Formula & Space group & System & Functional & Remark & E_surf [J m⁻²] \\
\hline
CoCuO3 & R-3 & (11-20) surface, 4.8 Å film & DFT-PBEsol & doubtful & 1.1 \\
KCNSe & Pbcm, No. 57 & (0 1 0) face, 16.7 Å thick & DFT-r2SCAN & - & 0.2 \\
UAs2 & Pnma, No. 62 & (0 1 0) face, 5.7 Å thick & DFT-PBEsol & - & 1.3 \\
Pd7Al3 & C2/m, No. 12 & (1 1 0) face, 11.6 Å thick & r²SCAN+D3(BJ) & doubtful: it includes the strain energy of another functional's geometry & 2.2 \\
Mo2Al & P-3m1, No. 164 & (10-11) face, 8.8 Å thick & r²SCAN+SOC & doubtful: it includes the strain energy of another functional's geometry & 2.5 \\
Y2ZrSb3 & I4/mmm, No. 139 & (1 0 0) face, 8.5 Å thick & DFT-HSE06 & doubtful: it includes the strain energy of another functional's geometry & 1.0 \\
TaNbGe4 & C2/m, No. 12 & (1 1 0) face, 9.4 Å thick & TM & doubtful: it includes the strain energy of another functional's geometry & 2.1 \\
CsTaSBr4 & C2, No. 5 & (1 0 0) face, 5.6 Å thick & PET-MAD-S 1.6 (machine-learned potential) & - & 0.0 \\
NaLi4NBr2 & R-3m, No. 166 & (11-20) face, 9.5 Å thick & DFT (LDA) & doubtful: it includes the strain energy of another functional's geometry & 0.4 \\
Mg2YIn3 & Cmmm, No. 65 & (1 0 0) face, 4.5 Å thick & DFT-PBEsol & - & 0.9 \\
Zr2Ni3CuGa2 & P3m1 & (11-20) surface, 4.1 Å film & r²SCAN+rVV10 & doubtful: it includes the strain energy of another functional's geometry & 2.2 \\
RbKSe5 & Cm, No. 8 & (0 1 0) face, 21.0 Å thick & DFT-r2SCAN & - & 0.3 \\